DFT results

[r2SCAN on HSE06 geometries] wurtzite AlN, Li–Mg complex (Li_{Al}–Mg_{Al}), charge -1, spin 1, about Cs symmetry, nucleus: Li with 4 N at 1.92 to 2.23 Å, part of the defect, 2.15 Å from the atom with the most spin: isotropic hyperfine constant a(⁷Li) = -8.70 MHz, axial component b of the ⁷Li hyperfine tensor (A∥ = A_iso + 2b) = -1.59 MHz, quadrupole coupling constant χ(⁷Li) = 0.37 MHz, atomic spin population (Voronoi partitioning) = 0.063 electrons